First-principles data

orthorhombic GeHf2O8Zr (space group Cmmm, no. 65) by LAK → reciprocal of the direction-averaged inverse hole effective mass 2.048 mₑ